Calculated properties

Pb3SrTe4 [Pm-3m] / WC (remark: doubtful: it includes the strain energy of another functional's geometry) / energy of mixing ΔE_mix (reference states: SrTe and PbTe, both in space group Fm-3m) 10.35 meV atom⁻¹